Calculated properties

r²SCAN+rVV10 predicts that the reaction Sn-O + NH3 → Sn-NH2 + H-O of one molecule with one Sn-O bond in a-ZnSnO₃ (one 1.96 Å Sn–O bond chosen for a low transition state, attacked Sn bonded to 5 O, leaving O bonded to 1 Sn and 2 Zn at 110° and 112° to the bond, in the product) (remark: a learned potential made the glass; other bonds change too; the attacked bond doesn't fully break) has a separation between the Sn under attack and the departing O of 2.09 angstrom, a distance between the attacked Sn and the N of the molecule of 2.02 angstrom, an internuclear distance r from the transferred H to the N of the attacking molecule of 3.62 angstrom and a r(leaving O···transferred H) of 0.99 angstrom.
r²SCAN+rVV10 gives the reaction Sn-O + H2O → Sn-OH + H-O of one molecule with one Sn-O bond in a-SnO₂ (molecule alongside, prior to cleavage of one 1.93 Å bond chosen for its low-lying saddle point, between the attacked Sn (bonded to 5 O) and the leaving O (bonded to 2 Sn, angle at O 128°)) (remark: a learned potential made the glass) a separation between the Sn under attack and the departing O of 2.00 angstrom, a distance between the attacked Sn and the O of the molecule of 2.11 angstrom, an internuclear distance r from the transferred H to the O of the attacking molecule of 1.03 angstrom and a r(leaving O···transferred H) of 1.50 angstrom.